compound  space group  case  functional  calculated minimum direct band gap [eV]  expt.
barium zincate (BaZnO<sub>2</sub>)  P3<sub>1</sub>21, No. 152  -3% uniaxial strain along [1-100], other dimensions held  Hartree-Fock  11.73  -
wurtzite MgSe  P63mc  +0.75% uniaxial strain along [1-100]  r2SCAN meta-GGA  3.331  unstrained MgSe (zincblende, F-43m): band gap 4.0 eV
KNa<sub>3</sub>TiS<sub>4</sub>  P-43m, No. 215  -  DD-r²SCANH  5.579  -
K<sub>2</sub>MgTe<sub>2</sub>  Ibam, No. 72  -  HSE06 hybrid DFT  3.324  -
Be<sub>2</sub>ZnSe<sub>3</sub>  Cc, No. 9  +2.4% biaxial strain in the (001) plane  HSE06 hybrid DFT  3.703  -
HfSn<sub>2</sub>PtS<sub>8</sub>  C2/m, No. 12  -  DFT (PBEsol)  0.750  -
KNaBa2Br6  R3  +0.75% biaxial strain in the (0001) plane  HSE06 hybrid DFT  5.644  -
Gd2S3-type Sc2O3  Pnma  -  vdW-DF3-opt2  2.345  Sc2O3 (Ia-3): band gap 6.0 eV (approximate)
ordered Cd<sub>0.8</sub>Zn<sub>0.2</sub>Se<sub>0.2</sub>Te<sub>0.8</sub>  R3m, No. 160  -  r2SCAN meta-GGA  0.880  -
Pb<sub>2</sub>GeTe<sub>2</sub>F<sub>2</sub>  P-4m2, No. 115  -  HSE06 hybrid DFT  0.866  -
BeCd<sub>4</sub>Se<sub>3</sub>Te<sub>2</sub>  Imm2, No. 44  at 3 GPa  r2SCAN meta-GGA  1.114  -
chalcopyrite AIS  -  -  HSE06 hybrid DFT  1.520  band gap 1.9 eV (chalcopyrite)
titanium(IV) nitride (Ti<sub>3</sub>N<sub>4</sub>)  C2/m, No. 12  -  DFT (PBEsol)  0.380  -
ordered ZnSe<sub>0.5</sub>Te<sub>0.5</sub>  Pmn2<sub>1</sub>, No. 31  -  HSE06 hybrid DFT  1.974  ZnSe0.5Te0.5 (alloy, F-43m): band gap 2.12 eV
ordered Hg<sub>0.25</sub>Mg<sub>0.75</sub>S<sub>0.5</sub>Se<sub>0.5</sub>  Pmm2, No. 25  -  HSE06 hybrid DFT  2.333  -
TiSi3C4  Amm2  +2% biaxial strain in the (001) plane  HSE06 hybrid DFT  2.589  -